DFT results

r2SCAN run on Mg2ZnS2Se in Cmc2_1, (100) surface, 17.9 Å slab finished: electron affinity (EA) = 2.79 eV
PBEsol run on In5GaP3As3 in Cm, neutral indium vacancy (site 3 of 5), vs. pure elements, 36 atoms/cell finished: defect formation energy = 3.65 eV
r2SCAN+rVV10 run on HfTaSi in I4/mmm (remark: doubtful: it includes the strain energy of another functional's geometry) finished: formation energy from the elements = -0.71 eV atom⁻¹
r2SCAN run on ordered Mg0.5Zn0.5Se0.75Te0.25 in Cm finished: calculated largest energy gap near the Fermi level = 2.057 eV, calculated energy gap between occupied and unoccupied states = 2.057 eV
LDA run on TaSn2S3Te2Se in Cm (remark: doubtful: it includes the strain energy of another functional's geometry) finished: enthalpy of mixing ΔH_mix from the Cm end members TaSn2S3Se3 and TaSn2S3Te3 = -8.007 meV/atom
HSE06 run on La4PtZn3 in P4/mmm, neutral Pt vacancy, 32-atom cell finished: density of states N(E) averaged over approximately EF ± 0.4 eV = 0.751 states/eV per atom
r2SCAN+D3(BJ) run on O1-nickel dioxide in P-3m1, gold-for-nickel substitution, 1/9 substitution (remark: doubtful) finished: substitution energy = 4.20 eV
r2SCAN run on Ni3Si4 in R-3m finished: a-axis length = 3.616 Å, length of lattice vector c = 23.68 Å
HSE06 run on SrAuAg2 in R3m, (11-20) surface, 4.7 Å slab finished: calculated Eg = 0.00 eV
vdW-DF-C09 run on Mg3LaY2Ir3 in Amm2, (010) surface, 18.8 Å slab finished: work function Φ = 2.55 eV
r2SCAN+rVV10 run on MnFePd3Ni3 in P4mm, neutral iron-on-nickel antisite (next to 2 Fe, 2 Mn, 6 Ni and 2 Pd), simulation box of 32 atoms finished: density of states N(E) averaged over approximately EF ± 0.4 eV = 0.549 states/eV per atom, spin polarisation near the Fermi level = -46.57 %, net spin magnetic moment per cell = 43.22 μ_B, maximum local spin moment = 4.058 μ_B
PBEsol run on Ge3O4 in Pbam, (010) surface, 12.5 Å slab finished: surface energy = 0.37 J/m²
MVS run on ordered TiPtSe3.5Te0.5 in Pm, neutral selenium vacancy (site 6 of 7), simulation box of 24 atoms finished: density of states N(E) averaged over approximately EF ± 0.4 eV = 0.386 states/eV per atom
rev-vdW-DF2 run on WMo2SSe5 in Cm, atomically thin sheet, layer count 2 (remark: doubtful) finished: effective mass of electrons = 0.73 mₑ
AM05 run on Ca2PbSnO6 in P2_1/c, (010) surface, 5.8 Å slab finished: IP = 5.40 eV
RS-DDH run on magnesium orthosilicate in P-3m1, nickel-for-silicon substitution, 1/6 substitution finished: calculated energy gap between occupied and unoccupied states = 0.000 eV, net spin magnetic moment per cell = 4 μ_B, maximum local spin moment = 2.114 μ_B
r2SCAN run on Zr2VCo3 in P6_3/mmc, (10-10) surface, 13.0 Å slab finished: nearest-neighbor distance averaged over all atoms = 2.491 Å, film thickness t from the outermost nuclear positions = 11.70 Å, separation of the closest pair of atoms = 2.294 Å
PBEsol run on KMo3Te3 in P6_3/m finished: C44 = 18.14 GPa, Poisson's ratio νH in the Hill approximation = 0.245, aggregate compressional wave velocity VP = 2.963 km/s, S-wave velocity of the polycrystalline material = 1.722 km/s, Debye temperature from elastic constants = 191.9 K
PET-OMat-S (machine-learned potential) run on Au2AgAl in P4/mmm finished: formation energy from the elements = -0.26 eV atom⁻¹
PBEsol+DMFT run on cobalt in Fm-3m, substitutional cadmium dopant, 1/27 substitution finished: largest persistent d-electron local moment in the paramagnet = 0.877 μ_B, largest instantaneous d-shell magnetic moment = 1.660 μ_B
r2SCAN run on ordered Mg0.2Hg0.8S0.2Te0.8 in Imm2, neutral sulfur vacancy, vs. pure elements, 50 atoms/cell finished: defect formation energy = 1.68 eV
GAM run on InAlAsSb in Pmmn, (100) surface, 22.5 Å film (remark: doubtful: it includes the strain energy of another functional's geometry) finished: surface energy = 0.18 J/m²
HISS run on CsCaSbBr6 in P312, (11-20) surface, 7.3 Å slab finished: electron affinity (EA) = 3.60 eV
r2SCAN run on W2Ga2Al7, (010)-oriented slab, thickness ≈ 12 Å, indices referred to the ordered cell, Cd substituted for the outermost Ga finished: density of states N(E) averaged over approximately EF ± 0.2 eV = 0.464 states/eV per atom
RS-DDH run on M-type LuTaO4 in C2/c finished: calculated largest energy gap near the Fermi level = 6.047 eV, calculated energy gap between occupied and unoccupied states = 6.047 eV
PET-OMat-S (machine-learned potential) run on ScHfN2 in P4/mmm, (110) surface, 11.2 Å slab finished: surface energy = 1.22 J/m²
MACE-MPA-0 (machine-learned potential) run on V4W5 in C2/m (remark: without LO-TO splitting) finished: ω_max(Γ) = 277 cm^-1
LDA run on ordered PtS0.75Se1.25 in Pm finished: calculated Eg = 0.00 eV
r2SCAN run on Ta2Nb2CrN5 in I4mm, (110) surface, 4.3 Å slab (remark: not the ground state) finished: calculated Eg = 0.00 eV
HSE06 run on IrIn8O8 in I4/mmm, germanium-for-indium substitution (site 2 of 2), 1/16 substitution (remark: doubtful: it includes the strain energy of another functional's geometry) finished: substitution energy = -0.85 eV
HSE03 run on VFeGa in I4mm, (110) surface, 18.1 Å slab (remark: doubtful: it includes the strain energy of another functional's geometry) finished: surface energy = 1.91 J/m²
PBEsol run on CaIn2Ge2 in P-3m1, (11-20) surface, 4.4 Å slab finished: IP = 4.37 eV